When Si: the Si(001) surface with 4 Cl and 2 Si added, structure 27499b is calculated with PBEsol, the energy from the start is -0.81 eV.